Calculated properties

formula & space group & system & theory & remark & result \\
\hline
monoclinic HfO$_2$ & - & phosphorus-on-oxygen substitution, O site with Hf coordination number 4 and average bond distance 2.20 Å, supercell moment 0 μB for charge +5, 1 μB for charge +4, metastable atomic arrangement for charge +5 & HSE & it has rearranged away from the named sites; one charge is never the lowest (negative U); an unsure charge correction & trap level E$_t$ − E$_v$ (5+/4+) 2.19 eV; trap depth E$_c$ − E$_t$ (5+/4+) 3.53 eV \\
wurtzite GaN alloyed with Li and Si at 4.17% and 8.33% of the cation sites, respectively & - & zero pressure, one Ga$_{42}$Si$_4$Li$_2$N$_{48}$ SQS & GGA-PBEsol & not checked against measurements & static dielectric constant perpendicular to c at fixed strain 10.16; static dielectric constant parallel to c at constant strain, ε$_∥$^S 11.20 \\
surface reaction CH$_3$CCH_ads → CH$_3$CC_ads + H_ads on single-crystal Mo(110) & - & - & RPBE//rev-vdW-DF2 & - & energy barrier for the surface reaction from the adsorbed initial state 1.09 eV; transition-state energy relative to the gas-phase reactant -2.01 eV \\
H_i defect in amorphous In-Ga-Zn oxide, cation ratio In:Ga:Zn = 1:1:2 & - & 162-atom model no. 8, E$_F$ = E$_{CBM}$, chemical potential from ½H$_2$ & HSE & a learned potential made the glass; not checked against measurements & site-minimum formation energy, charge +1 -0.86 eV; formation energy at the most stable site in charge state -1 (hydride only at charge -1) 0.65 eV \\
rutile TiO$_2$ with 2 Al_Ti and 1 V_O per 12-f.u. cell & - & one quasi-random supercell, fully relaxed lattice, P1 symmetry, parent rutile axes a ≤ b & r2SCAN+rVV10 & not checked against measurements; undoped rutile TiO2 comes out much too soft; includes local shifts around the defects & polar displacement parallel to a averaged over titanium sites 0.016 angstrom; avg. Ti polar shift ∥ b 0.016 angstrom; polar displacement parallel to c averaged over titanium sites 0.029 angstrom \\
180° ferroelectric domain wall lying in the (10$\bar{1}$0) plane of wurtzite GaN & - & zigzag inversion domain boundary IDB* & r²SCAN & not checked against measurements & domain wall energy per unit area 322.2 mJ/m²; barrier to domain-wall propagation by one step, whole wall moving together 550.2 mJ/m²; difference in polarization between the domains on either side of the wall 267.2 μC cm⁻² \\
amorphous phase of In-Ga-Zn-O with 1:1:4 cation stoichiometry & - & Zn atom (bonded to 4 O at 1.86 to 2.10 Å), no defects, quench #1 & r²SCAN & such values missed their lab check; a learned potential made the glass; the sign means little, as η is near 1 & C_Q(⁶⁷Zn) 20.8 MHz; EFG asymmetry parameter η 0.97 \\
PtSi & Pnma, No. 62 & atomic site-swapping disorder, degree of long-range order η = 0.76, 1 for perfect order, 0 for a random alloy & GGA-PBEsol & the perfect host distorts too; the lattice partly rebuilt itself on relaxing; a cell changed shape, which a film might not allow & typical nearest-neighbour Pt–Pt separation 2.80 angstrom; typical nearest-neighbor distance from Pt to Si 2.39 angstrom; typical nearest-neighbour Si–Si separation 2.69 angstrom \\